Computed values

Pb₂Sn₄S₃Se₃ (Pm, no. 6), Sb-on-Sn substitution (site 2 of 4), dopant: Sb, 25% by GGA-PBE → lattice constant a 7.252 Å, lattice constant b 4.247 Å, lattice constant c 10.61 Å, mean distance from the doped site to its 6 nearest neighbours 2.943 Å, change in volume per atom -0.602 %
Ti₄NiPt₃Si₄ (P4̄3m, no. 215) by GGA-PBEsol (remark: doubtful: it includes the strain energy of another functional's geometry) → energy of mixing from TiNiSi and TiPtSi in the F-43m structure 13.28 meV/atom
Mg₂Zn₃O₅ (R3m, no. 160) by MACE-MPA-0 (machine-learned potential) → elastic constant C44 38.00 GPa, Poisson's ratio (Hill average) 0.339
NbSiC₂ (P3m1, no. 156), W-on-Nb substitution (site 1 of 2), 1 out of 8 by r²SCAN → density of states within about 0.4 eV of the Fermi level 0.305 states/eV per atom